With DFT-r2SCAN, we obtain for Ge3Si2C (P3m1) (+0.8% biaxial strain parallel to (11-20)) a unit-cell parameter a of 3.736 angstrom, a unit-cell parameter c of 9.185 angstrom, a theoretical density of 4.305 g/cm3, an average nearest-neighbor distance of 2.167 angstrom, a minimum distance from Ge to its nearest neighbors of 2.229 angstrom and a first-shell Ge bond distance (max.) of 2.448 angstrom.